When rhombohedral SrCa2(OH)F5 (R-3m) is calculated with r²SCAN+U ΔSCF, scaled to measurement, the estimated lowest Eu²⁺ 4f→5d absorption energy is 2.88 eV.